First-principles data

r2SCAN+rVV10 gives the reaction Zn-O-H* + Sn(NMe2)4 → Zn-O-Sn(NMe2)3* + HNMe2 (next cycle's ligand exchange; following O-H* + ZnMe2 → O-ZnMe* + CH4 and then O-ZnMe* + H2O → O-Zn(OH)* + CH4; the grafted Zn is bonded to one O and one OH of the surface) on (101) surface of α-cristobalite SiO2 with 4.9 Q³ silanols per nm² (1.63 nm² supercell) (remark: this method missed its lab check on barriers; the barrier may be largely the molecule's release from another site) an E_act (adsorbed reactants → TS) of 0.38 eV, a transition state energy ETS referenced to the non-interacting reactants of -1.53 eV, an activation barrier for the reverse reaction, starting from the adsorbed products of 0.48 eV and an effective activation barrier E_eff (maximum height of any state above any preceding state, desorption included) of 0.86 eV.